First-principles data

Compound, Symmetry, Case, measured, Method, Result
tetragonal YTiN, P4/nmm, -, -, r²SCAN, density 5.17 g/cm³; energy above competing phases 109 meV/atom; cohesive energy 5.80 eV/atom; states at Fermi level 0.72 per eV per atom
tetragonal V2SF4, P4/nmm, -, -, r²SCAN+U, density 3.29 g/cm³; energy above competing phases 152 meV/atom
monoclinic Mn3O2Se, C2/c, -, -, r²SCAN, density 4.87 g/cm³; energy above competing phases 78 meV/atom; cohesive energy 4.49 eV/atom
Hf3V8Cr, P3m1, -, -, r²SCAN, density 8.56 g/cm³; energy above competing phases 74 meV/atom; cohesive energy 4.92 eV/atom; states at Fermi level 0.87 per eV per atom
tetragonal Mn4ZnGa3, P4/mmm, -, -, r²SCAN, density 7.27 g/cm³; energy above competing phases 3 meV/atom; cohesive energy 3.06 eV/atom; states at Fermi level 0.35 per eV per atom
triclinic Ag2Cu2O2(SeO3), P-1, -, -, r²SCAN+rVV10, density 6.38 g/cm³; energy above competing phases 58 meV/atom; cohesive energy 3.77 eV/atom
γ′-tetrairon nitride, -, -, "density = 7.21 g/cm³ (roaldite, γ')", r²SCAN, density 7.24 g/cm³; energy above competing phases 21 meV/atom; cohesive energy 4.75 eV/atom; states at Fermi level 0.48 per eV per atom
cubic Cs2SrSi4, P213, -, -, r²SCAN, density 3.25 g/cm³; energy above competing phases 58 meV/atom; cohesive energy 3.34 eV/atom
monoclinic RuSbTe4, P21/m, -, -, r²SCAN+rVV10, density 7.20 g/cm³; energy above competing phases 67 meV/atom; cohesive energy 3.44 eV/atom; states at Fermi level 0.30 per eV per atom
monoclinic Zn3TeSe2O4, P21/c, -, -, r²SCAN+rVV10, density 5.57 g/cm³; energy above competing phases 38 meV/atom; cohesive energy 3.58 eV/atom
orthorhombic ZnHf2O5, Cmc21, -, -, r²SCAN, density 9.44 g/cm³; energy above competing phases 151 meV/atom; cohesive energy 6.66 eV/atom
orthorhombic TiSn3Sb5, Cmmm, -, -, r²SCAN+rVV10, density 7.07 g/cm³; energy above competing phases 62 meV/atom; cohesive energy 3.35 eV/atom; states at Fermi level 0.37 per eV per atom
monoclinic EuTa2S6, P21/c, -, -, r²SCAN, density 5.69 g/cm³
orthorhombic PbCu2O3, Cmme, -, -, r²SCAN, density 8.24 g/cm³; energy above competing phases 33 meV/atom; cohesive energy 4.08 eV/atom
AlB2-type chromium diboride, -, -, density = 5.2 g/cm³ (theoretical density), r²SCAN, density 5.21 g/cm³; energy above competing phases -12 meV/atom; cohesive energy 5.64 eV/atom; states at Fermi level 0.37 per eV per atom
K2Na2VMo3O12, P4mm, no spin, -, r²SCAN, density 4.73 g/cm³; cohesive energy 5.24 eV/atom; states at Fermi level 0.20 per eV per atom